Simulation summary

## α-cristobalite SiO2(101) with a single-silanol density of 4.9 nm⁻², band of the rock of CH3 bonded to O (6 modes per cell) at the reacting site before the step O-Hf(OMe)3* → O-HfH(OMe)2* + H2C=O (earlier: Hf(OMe)4 monomer binds at O-H and loses OMe as MeOH), 1.6 nm² cell
r2SCAN+rVV10 results
remark: not checked against measurements
infrared intensity (per cell, field normal to the surface): 6.8 km/mol

## gaseous Mo(SiCl3)Cp(CO)2
ωB97X-D3(BJ) results
dipole moment: 4.23 D

## interstitial Nb in a-SiN:H with 20 at.% H, charge 0, mean over cells
HSE06 on r2SCAN geometries results
remark: not checked against measurements; the glass is a bond-switching model; a lower path may be missing; charge or spin leaves the guest in some cells
barrier to migrate 10 Å from its lowest site: 3.88 eV

## wurtzite AlN with 16.7% Mg and 16.7% Ge on the cation sublattice, stress-free, one quasi-random Al32Mg8Ge8N48 cell, uniform polarization reversal through the layered hexagonal structure
r2SCAN+rVV10 results
mean travel of the anions relative to the cations: 1.199 Å
effective charge of an anion over its travel: -2.99 e

## SiH2Cl adsorbed on Ru/Si-terminated CsCl-type RuSi(110) precovered with 14.4 Si per nm², 0.97 nm² cell
optB88-vdW//rev-vdW-DF2 results
remark: the same calculation in rev-vdW-DF2 missed its lab check on clean surfaces; the surface itself rearranges
formation energy (against SiH4(g), HCl(g) and H2(g)): -1.41 eV
change in adsorption energy from the clean surface (positive if weaker): 0.73 eV

## glassy Hf2Si2O5N2, reaction Hf-N + HCl → Hf-Cl + H-N of one molecule with one Hf-N bond, at one 2.55 Å bond picked as typical, with the attacked Hf bonded to 3 N and 3 O, and the leaving N to 2 Si and 2 Hf at angles of 94°, 97° and 132° to the bond
PBE0-D3(BJ) on r2SCAN+rVV10 geometries results
remark: a learned potential made the glass; the molecule falls apart with no barrier; the attacked bond doesn't fully break
computed gap of the cell at Γ (in the product): 4.75 eV

## gaseous MoHCl3, name: trichlorohydridomolybdenum
binary-encounter-Bethe (BEB) theory on G0W0 levels//ωB97X-D3(BJ) results
remark: not checked against measurements
total electron-impact ionization cross section at 70 eV: 15.5 Å²
total electron-impact ionization cross section at 100 eV: 14.9 Å²
total electron-impact ionization cross section at 200 eV: 11.6 Å²
total electron-impact ionization cross section at 500 eV: 6.70 Å²
total electron-impact ionization cross section at 1000 eV: 4.03 Å²

## monoclinic (P21/c) Hf0.25Zr0.75O2 with Ba on 6.25% of the cation sites and compensating vacancies on 3.12% of the O sites, stress-free, one quasi-random Zr23Hf7Ba2O62 cell
DFT-LDA results
remark: not checked against measurements
energy relative to the polar Pca21 phase: -16.1 meV per formula unit

## silicon, complex formed by a substitutional Au impurity and a Na interstitial, in its lowest form at each charge
HSE06 hybrid DFT results
relaxation volume (charge -1, Fermi level at the valence band top): 17.3 Å³
relaxation volume (charge -1, Fermi level at the conduction band bottom): 20.1 Å³
slope of the formation energy with tensile biaxial strain in the (001) plane (charge -1, Fermi level at the valence band top, minimum over orientations): -134 meV/%
slope of the formation energy with tensile biaxial strain in the (001) plane (charge -1, Fermi level at the valence band top, maximum over orientations): -130 meV/%
slope of the formation energy with tensile strain under uniaxial stress along [110] (charge -1, Fermi level at the valence band top, minimum over orientations): -96 meV/%
slope of the formation energy with tensile strain under uniaxial stress along [110] (charge -1, Fermi level at the valence band top, maximum over orientations): -30 meV/%

## tetragonal strontium titanate, complex formed by Mg replacing Ti and an O vacancy, charge +1, spin 1/2, on the O site with 4 Sr and 2 Ti at a mean 2.49 Å, about C1 symmetry, nucleus: O with 2 Ti at 1.93 to 2.02 Å and 3 Sr at 2.65 to 2.85 Å, 2.85 Å from the atom with the most spin
PBEsol on HSE06 geometries results
remark: this charge is never the stable one; some of the distortion may be the host's own
isotropic ¹⁷O hyperfine coupling a: -3.99 MHz
axial ¹⁷O hyperfine coupling b (A∥ = a + 2b): -7.93 MHz
quadrupole coupling eQVzz/h of ¹⁷O: -1.13 MHz
net spin on the atom (in its Voronoi cell): 0.051 electrons

## amorphous mixed oxide of indium, gallium and zinc in the atomic proportions 2:1:3, O atom (bonded to 3 In and 1 Zn; 2.72 Å from the defect) at an O vacancy (charge +2; the missing O was bonded to 2 In and 2 Zn; nearest metals In at 2.3 Å, In at 2.6 Å, Zn at 2.7 Å, Zn at 3.0 Å and Zn at 3.1 Å)
HSE06 on r2SCAN geometries results
remark: such values missed their lab check; a learned potential made the glass
quadrupole coupling C_Q of ¹⁷O: 2.38 MHz

## clean cubic TaN(100) in a distorted geometry, O atom (in ClMoO2; bonded to Mo, and to Ta of the surface; one of 2 alike) of the adsorbed product of the step MoO2Cl2 → MoO2Cl* + Cl*, coverage 0.65 per nm²
r2SCAN ΔSCF on r2SCAN+rVV10 geometries results
remark: its lab check passed, but had no case like this; the thin slab distorts; the surface is metastable, as it has a lower form; the program warned about the relaxation's electronic state; the slab is probably too thin, so it may be 0.4 eV off; the product may have lower forms
core-level O 1s binding energy (from the Fermi level, calibrated to one measured line): 530.03 eV

## F–H bond cleavage in adsorbed HF, leaving F* and H*, on Ni2Al3(10-11) with Al termination
RPBE//rev-vdW-DF2 results
remark: not checked against measurements
reaction energy (each species adsorbed separately): -2.09 eV

## 6-fold site of α-AlF3(01-12), reaction Al(HCOO)3* → Al vacancy + Al(HCOO)3(g) at a top Al atom (originally bonded to 6 F), 1.92 nm² cell
RPBE//r2SCAN+rVV10 results
remark: not checked against measurements; a state may be metastable
desorption energy of the etch product: 2.85 eV

## amorphous mixed oxide of indium, gallium and zinc in the atomic proportions 5:1:3, O atom (bonded to 3 In; 3.62 Å from the defect) at an O vacancy (charge +2; the missing O was bonded to 2 In and 2 Zn; nearest metals In at 2.1 Å, Zn at 2.2 Å, In at 2.6 Å, Zn at 2.8 Å and In at 3.4 Å)
LAK on r2SCAN geometries results
remark: such values missed their lab check; a learned potential made the glass
quadrupole coupling C_Q of ¹⁷O: 5.22 MHz

## TaCl5 on hydroxyl-covered wurtzite ZnO(0001), bridging OH density 5.6 nm⁻², coverage 0.92 per nm², reacted: split into TaCl4 (on O and Zn) and Cl (on Zn), 1 Ta-Cl bond opened
rev-vdW-DF2//r2SCAN+rVV10 results
remark: not checked against measurements; the slab has an unscreened polarization field; other products may be lower
reactive adsorption energy from the gas (negative if exothermic): -4.46 eV